First-principles data

When RbAg3Te2 [C2/m] is calculated with r2SCAN+rVV10, the effective mass of holes in the b direction is 0.19 m0, the hole effective mass along [001] is 2.9 m0 and the m_h* (⊥ bc plane) is 3.6 m0. When NaBeCrSe3 [Cmcm] is calculated with r2SCAN, the hole effective mass along [001] is 0.39 m0, the hole effective mass along the a axis is 0.51 m0 and the effective mass of holes in the b direction is 7.5 m0.